Calculated properties

hexagonal TaAu₅ (space group P6̄2m, #189) by PBEsol → ΔH_f -0.06 eV atom⁻¹